Simulation summary

According to PBE, orthorhombic B$_{4}$Mn (Immm) (spins antiparallel between neighbouring (001) planes) has a largest spin moment on one atom of 0.733 μB. At the r2SCAN level, monoclinic CoKO$_{4}$Si (Cc) shows a largest spin moment on one atom of 3.010 μB. At the PBE+U level, orthorhombic Ba$_{4}$Co$_{6}$MoO$_{16}$ (Fmm2) shows a largest spin moment on one atom of 2.940 μB. At the r2SCAN level, MnCo2TiF10 (P21/c) shows a largest spin moment on one atom of 4.570 μB. According to revPBE, tetragonal Al$_{2}$FeLa$_{3}$O$_{9}$ (P4/mmm) (at 12 GPa) (remark: doubtful: the k-mesh, or the interpolation on it, may be too coarse) has a largest spin moment on one atom of 1.947 μB. According to PBE+U, monoclinic Ni$_{3}$O$_{6}$Se (P2$_{1}$/c) has a largest spin moment on one atom of 1.780 μB. At the r2SCAN level, rhombohedral IMn$_{2}$P (R$\bar{3}$m) shows a largest spin moment on one atom of 4.067 μB. At the LDA level, monoclinic Mn$_{2}$MoO$_{7}$Sn (Cm) (biaxially strained by +2% in the (001) plane, cell otherwise fixed) shows a largest spin moment on one atom of 4.243 μB, an energy relative to the unstrained cell of 7.318 meV/atom and a mean in-plane stress, positive in tension of 4.557 GPa. At the r2SCAN level, orthorhombic Ba$_{3}$Co$_{2}$O$_{5}$ (Immm) shows a largest spin moment on one atom of 2.490 μB. According to PBE+U, orthorhombic Li$_{3}$MnO$_{4}$Rb$_{2}$ (Ibam) has a largest spin moment on one atom of 3.710 μB. According to HSEsol, an isolated sheet of Br$_{3}$ClFeMg (+1% in-plane uniaxial strain perpendicular to the shortest lattice vector) has a largest spin moment on one atom of 3.617 μB. According to PBE, Ti4Cr4CN7 (Amm2) (remark: doubtful) has a largest spin moment on one atom of 2.325 μB. According to LDA, rhombohedral CrFe$_{3}$O$_{6}$ (R3) has a largest spin moment on one atom of 3.235 μB. At the PBE+U level, CuCr2F7 (C2/c) shows a largest spin moment on one atom of 2.910 μB. At the rev-vdW-DF2 level, Mn2Sb2O5 (P-3m1) (at 4.5 GPa) shows a largest spin moment on one atom of 4.377 μB. According to PBE+U, hexagonal ordered Ba$_{0.5}$Sr$_{0.5}$CrO$_{3}$ (P6$_{3}$/mmc) has a largest spin moment on one atom of 2.040 μB.